Relaxed structures from a DFT study of the gas-phase ligand exchange IrH(CO)4 + Zn(C2H5)2 → Ir(C2H5)(CO)4 + ZnH(C2H5)

They can include metastable forms and fragments. Learned potentials proposed many of the starting structures.

A free molecule (6 C, 5 H, 1 Ir and 4 O atoms, singlet), relaxed in ωB97X-D3(BJ):
16
pbc="F F F"
Ir -0.679 -0.494 0.598
C 0.548 1.088 -0.251
H -0.123 1.896 -0.582
H 1.161 1.512 0.559
C 1.454 0.674 -1.41
H 2.173 -0.106 -1.116
H 2.037 1.536 -1.776
H 0.881 0.28 -2.264
C 1.019 -1.347 1.014
O 2.037 -1.806 1.248
C -1.316 0.912 1.782
O -1.651 1.777 2.446
C -1.785 -1.918 1.366
O -2.424 -2.747 1.808
C -1.45 -0.613 -1.184
O -1.883 -0.643 -2.239

The reactants' complex (8 C, 11 H, 1 Ir, 4 O and 1 Zn atoms, singlet), relaxed in ωB97X-D3(BJ):
25
pbc="F F F"
Ir 1.41 -1.346 -0.279
C -0.359 -1.91 -0.834
O -1.406 -2.251 -1.13
C 1.882 -0.498 -2.007
O 2.147 -0.023 -3.002
C 2.767 -2.757 -0.306
O 3.536 -3.594 -0.276
C 1.867 0.171 0.84
O 2.126 1.037 1.535
H 0.981 -2.008 1.135
Zn -1.056 0.851 0.224
C -0.761 1.736 -1.506
H -1.674 2.295 -1.78
H -0.648 0.97 -2.295
C 0.44 2.694 -1.529
H 0.305 3.53 -0.822
H 1.383 2.197 -1.241
H 0.611 3.14 -2.525
C -1.582 0.259 2.02
H -2.344 0.97 2.39
H -0.716 0.39 2.695
C -2.12 -1.173 2.147
H -2.993 -1.348 1.496
H -2.436 -1.412 3.178
H -1.36 -1.922 1.869
